Simulation summary

When bis(ethylcyclopentadienyl)ruthenium adsorbed on a full inhibitor layer of 2,2,6,6-tetramethyl-3,5-heptanedione (enol) (bound by Hthd → C11H19O2* + ½ H2; 1.7 per nm²), less one molecule per cell, on clean TiN (100) facet (surface cell area 1.78 nm², p = 10 Pa) is calculated with transition-state theory on optB88-vdW//r²SCAN+rVV10 (remark: not checked against measurements; with estimated vibrations), the common logarithm of the fraction of sites occupied by the intact molecule at equilibrium at 250 °C, disregarding reactions is -0.4.
When (tert-butylimido)tris(dimethylamido)tantalum adsorbed on a full inhibitor layer of butanethiol (bound by BuSH → C4H9S* + ½ H2; 6.1 per nm²), less one molecule per cell, on clean (110) facet of W (surface cell area 1.48 nm², p = 10 Pa) is calculated with transition-state theory on r²SCAN+rVV10 (remark: not checked against measurements; the reference layer relaxed to a lower form; with estimated vibrations), the common logarithm of the fraction of sites occupied by the intact molecule at equilibrium at 250 °C, disregarding reactions is -9.6.
We ran transition-state theory on optB88-vdW//r²SCAN+rVV10 on tetrakis(dimethylamido)hafnium adsorbed on a full inhibitor layer of isopropanol (bound by iPrOH → C3H7O* + ½ H2; 3.4 per nm²), less one molecule per cell, on clean (111) facet of Cu (surface cell area 1.48 nm², p = 10 Pa) (remark: not checked against measurements; with estimated vibrations) and found that its common logarithm of the fraction of sites occupied by the intact molecule at equilibrium at 250 °C, disregarding reactions is -5.2.
When diethylzinc adsorbed on amorphous HfO2 with 6.7 OH per 100 Å² of surface (surface cell area 1.19 nm², p = 10 Pa) is calculated with transition-state theory on HSE06-D3(BJ)//r²SCAN+rVV10 (remark: not checked against measurements; one patch of a glass that a learned potential made), the common logarithm of the fraction of sites occupied by the intact molecule at equilibrium at 250 °C, disregarding reactions is -2.5.
We ran transition-state theory on HSE06-D3(BJ)//r²SCAN+rVV10 on MoCl5 adsorbed on (101) face of α-cristobalite (SiO2) bearing 4.9 chlorine atoms per square nanometer (surface cell area 1.63 nm², p = 10 Pa) (remark: not checked against measurements) and found that its common logarithm of the fraction of sites occupied by the intact molecule at equilibrium at 250 °C, disregarding reactions is -8.7.
We ran transition-state theory on rev-vdW-DF2//r²SCAN+rVV10 on methoxo(methyl)bis(methylcyclopentadienyl)hafnium adsorbed on Ru(0001) slab carrying a complete H adlayer in the fcc hollows (surface cell area 1.01 nm², p = 10 Pa) (remark: not checked against measurements; another reaction may be faster; crowded by its periodic images) and found that its common logarithm of the fraction of sites occupied by the intact molecule at equilibrium at 250 °C, disregarding reactions is -8.3.